Computed values

According to r²SCAN, Zn4SiS6 (#9) has a largest longitudinal component of the piezoelectric stress tensor in any direction of 0.18 C/m2, a maximum longitudinal piezoelectric strain coefficient of 2.2 pC/N, a max. piezo charge constant d (shear mode) of 3.7 pC/N, an absolute value of the hydrostatic piezoelectric modulus dh of 0.4 pC/N, a longitudinal g_max of 24.6 mV m/N and a (k_t²)_max of 0.3 %.

At the r2SCAN+U and HSE06 level, Ga5MnLa3O14 (#150) shows a largest longitudinal component of the piezoelectric stress tensor in any direction of 0.36 C/m2, a maximum longitudinal piezoelectric strain coefficient of 4.1 pC/N, a max. piezo charge constant d (shear mode) of 8.2 pC/N, an absolute value of the hydrostatic piezoelectric modulus dh of 0.0 pC/N, a longitudinal g_max of 25.3 mV m/N and a (k_t²)_max of 0.4 %.

According to r2SCAN+U and HSE06, V4MgO10 (#38) has a largest longitudinal component of the piezoelectric stress tensor in any direction of 0.23 C/m2, an absolute value of the hydrostatic piezoelectric modulus dh of 0.1 pC/N, a (k_t²)_max of 0.5 %, a highest transverse thin-film piezoelectric coefficient e31,f of 0.44 C/m2 and a highest piezoelectric harvester figure of merit of 1.6 GPa.

According to r²SCAN, ZrMgSr2S5 (#36) has a largest longitudinal component of the piezoelectric stress tensor in any direction of 0.89 C/m2, a maximum longitudinal piezoelectric strain coefficient of 20.2 pC/N, a max. piezo charge constant d (shear mode) of 17.8 pC/N, an absolute value of the hydrostatic piezoelectric modulus dh of 17.8 pC/N, a longitudinal g_max of 133 mV m/N and a (k_t²)_max of 11.1 %.